Calculated properties

1. Mo2Pd4Pt3 (space group P-1): r2SCAN meta-GGA average interband dielectric loss factor ε″ over the 800–2500 nm band 75
2. orthorhombic SnZrSe₂S₂ (space group Pmn2₁): r2SCAN+rVV10 mean atoms-in-molecules (AIM) basin volume for Zr 12.8 Å³, mean atoms-in-molecules (AIM) basin volume for Sn 15.8 Å³, mean atoms-in-molecules (AIM) basin volume for Se 30.9 Å³, mean atoms-in-molecules (AIM) basin volume for S 29.7 Å³
3. KCu2(SO4)2(OH)·H2O (space group Cm): r2SCAN shifted to the HSE06 gap n∞ 1.66, high-frequency relative permittivity 2.76, optical constant n at 589 nm 1.68, Δn(λ → ∞) 0.110, refractive-index anisotropy at 589 nm 0.125, Abbe value 41
4. tetragonal Ga₄CuPd₃Ba₂ (space group P4̄m2): r2SCAN meta-GGA cell volume per atom 21.1 Å³ per atom
5. NbWMo2 (space group P4/mmm): r2SCAN meta-GGA real relative permittivity (n² − k²) at 633 nm -2.7, ε″(633 nm) 23
6. trigonal Ta₂BaO₆ (space group P3̄1m): GW (G₀W₀@r2SCAN) computed smallest direct band-gap energy Eg,dir 6.82 eV, quasiparticle weight at the valence band maximum 0.77, QP weight at the CBM 0.81, computed electronic band gap Eg with SOC included 6.59 eV, computed spin-orbit-corrected direct band-gap energy 6.77 eV; vs measured: Ta2BaO6 (orthorhombic): band gap 4.1 eV; Ta2BaO6 (tetragonal, P4/mbm): band gap 3.8 eV
7. rhombohedral NaCaYS₃O₁₂ (space group R3c): r2SCAN meta-GGA mean Bader effective charge QB of Na 0.92 e, mean Bader effective charge QB of Ca 1.69 e, mean Bader effective charge QB of Y 2.39 e, mean Bader effective charge QB of S 4.13 e, mean Bader effective charge QB of O -1.45 e
8. monoclinic FeRbSeS (space group C2/m): r2SCAN+rVV10 main component Vzz of the EFG tensor at Rb 2.93 ×10²¹ V/m², Rb quadrupolar asymmetry parameter ηQ 0.18, Rb quadrupolar coupling magnitude 9.45 MHz, max. NQR freq. (Rb) 4.75 MHz, main component Vzz of the EFG tensor at Fe -2.27 ×10²¹ V/m², Fe quadrupolar asymmetry parameter ηQ 0.76
9. tetragonal Al₃CuLa₄ (space group P4/mmm): r2SCAN meta-GGA plasma frequency ωp 3.40 eV, √⟨v_F²⟩ 4.57 ×10⁵ m/s, ρ0λ product 22.2 ×10⁻¹⁶ Ω m², minimum plasma frequency 3.31 eV, maximum Drude plasma frequency 3.58 eV, best-axis ρλ 21.7 ×10⁻¹⁶ Ω m²
10. monoclinic Bi₃La₆As₂Se (space group C2/m): r2SCAN+rVV10 main component Vzz of the EFG tensor at As -0.99 ×10²¹ V/m², As quadrupolar asymmetry parameter ηQ 0.34, As quadrupolar coupling magnitude 7.43 MHz, max. NQR freq. (As) 3.79 MHz, main component Vzz of the EFG tensor at Se -1.90 ×10²¹ V/m², Se quadrupolar asymmetry parameter ηQ 0.48
11. orthorhombic MoTiP₂ (space group Imm2): r2SCAN meta-GGA Im ε_inter at ħω = 0.5 eV 45, Im ε_inter at ħω = 0.75 eV 30, Im ε_inter at ħω = 1 eV 26, Im ε_inter at ħω = 1.25 eV 19, Im ε_inter at ħω = 1.5 eV 19, Im ε_inter at ħω = 2 eV 27
12. orthorhombic IrRu₂V (space group Amm2): HSE06 hybrid DFT computed band-gap energy 0.00 eV
13. triclinic Sn₃In₂Mg₄ (space group P1̄): r2SCAN meta-GGA Im ε_inter at ħω = 0.5 eV 176, Im ε_inter at ħω = 0.75 eV 111, Im ε_inter at ħω = 1 eV 74, Im ε_inter at ħω = 1.25 eV 50, Im ε_inter at ħω = 1.5 eV 39, Im ε_inter at ħω = 2 eV 23
14. orthorhombic Ru₄V₃Ge (space group Pmmm): r2SCAN meta-GGA slope of ln(magnetic moment) vs. ln(volume) 3.90, hydrostatic bulk modulus 251 GPa
15. triclinic C₁₂H₁₂F₆N₄Si (space group P1̄): r2SCAN+rVV10 bandgap pressure coefficient αP -63.8 meV/GPa, computed slope of Eg versus the natural logarithm of volume 1.47 eV, computed derivative of the smallest direct gap with respect to ln V 2.00 eV, hydrostatic bulk modulus 23.1 GPa
16. orthorhombic PtTe₂ (space group Cmcm): r2SCAN+rVV10 (remark: metallic, and in good metals electrons carry most of the heat) bulk-to-shear modulus ratio 1.74, longitudinal sound velocity vL 3.46 km s⁻¹, shear sound velocity 1.97 km s⁻¹, mean acoustic wave velocity 2.19 km s⁻¹, T_Debye 224 K, glass limit of κ_lat 0.48 W/m·K
17. SrCoPuO6 (space group P-31c): r2SCAN+U 3d orbital population per Co atom (occupied states) 7.1, centroid of the occupied Co 3d PDOS (E_VBM = 0) -2.32 eV, 6d orbital population per Pu atom (occupied states) 1.6, centroid of the occupied Pu 6d PDOS (E_VBM = 0) -4.05 eV, 5f orbital population per Pu atom (occupied states) 4.7, centroid of the occupied Pu 5f PDOS (E_VBM = 0) -2.24 eV
18. orthorhombic SnAuCa₂ (space group Amm2): r2SCAN meta-GGA N(EF) 0.35 per eV per atom
19. rhombohedral V₂KRbCl₈ (space group R3̄): HSE06 hybrid DFT maximum absolute site-projected moment within V spheres 1.66 μ_B
20. ScHfPd2 (space group P4/mmm): r2SCAN meta-GGA CIELAB lightness 75, CIE a* 6, b* (CIELAB color) 33, CIELAB chroma C* 33
21. tetragonal RhCoFe₂ (space group P4/mmm): r2SCAN meta-GGA bulk modulus B0 203 GPa
22. orthorhombic AgTbAs₂ (space group Pnma): r2SCAN meta-GGA plasma frequency ωp 2.52 eV, √⟨v_F²⟩ 6.59 ×10⁵ m/s, ρ0λ product 55.1 ×10⁻¹⁶ Ω m², minimum plasma frequency 0.74 eV, maximum Drude plasma frequency 3.60 eV, best-axis ρλ 29.2 ×10⁻¹⁶ Ω m²
23. trigonal ZnCoKH₆ (space group P312): r2SCAN meta-GGA main component Vzz of the EFG tensor at H 1.05 ×10²¹ V/m², H quadrupolar asymmetry parameter ηQ 0.53, H quadrupolar coupling magnitude 0.072 MHz, max. NQR freq. (H) 0.064 MHz
24. kutnahorite (CaMnC₂O₆): r2SCAN+U shifted to the HSE06 gap index of refraction at 589 nm for light polarized perpendicular to the c-axis 1.77, refractive index nc at 589 nm 1.57; vs measured: refractive index 1.73 (kutnahorite, at 589 nm, in the basal plane), refractive index 1.54 (kutnahorite, at 589 nm, along c)
25. rhombohedral AlAu₄P₁₀ (space group R3m): r2SCAN meta-GGA real relative permittivity (n² − k²) at 633 nm 14, ε″(633 nm) 7.0
26. monoclinic C₈H₆Cl₂Cu₂N₄ (space group P2₁/c): r2SCAN+rVV10 second-order elastic constant C11 27.8 GPa, second-order elastic constant C12 22.1 GPa, second-order elastic constant C13 21.0 GPa, second-order elastic constant C22 24.4 GPa, second-order elastic constant C23 16.2 GPa, second-order elastic constant C33 31.5 GPa
27. Hf6Co23 (space group Fm-3m): r2SCAN meta-GGA mean Bader effective charge QB of Hf 1.49 e, mean Bader effective charge QB of Co -0.39 e
28. tetragonal RaSiAs₂ (space group I4̄2d): r2SCAN+rVV10 effective mass of holes in the a–b plane 0.82 m₀, c-axis hole effective mass 0.22 m₀
29. IrPd12Pt3 (space group P4/mmm): r2SCAN meta-GGA plasma frequency ωp 5.09 eV, √⟨v_F²⟩ 3.09 ×10⁵ m/s, ρ0λ product 7.24 ×10⁻¹⁶ Ω m², minimum plasma frequency 4.53 eV, maximum Drude plasma frequency 5.36 eV, best-axis ρλ 6.51 ×10⁻¹⁶ Ω m²
30. Nb2Fe3Zn (space group P63/mmc): r2SCAN meta-GGA width of the hyperbolic frequency range 0.00 eV, average interband dielectric loss factor ε″ over the 800–2500 nm band 56
31. Cs2TlMgCl5 (space group Immm): r2SCAN+rVV10 electron effective mass me* along the a direction 0.89 m₀, electron m* (∥ b) 1.4 m₀, electron effective mass along [001] 1.6 m₀
32. orthorhombic PtBa₂H₆ (space group Cmce): r2SCAN meta-GGA electron effective mass along [001] 0.31 m₀, electron m* (∥ b) 0.50 m₀, electron effective mass me* along the a direction 0.85 m₀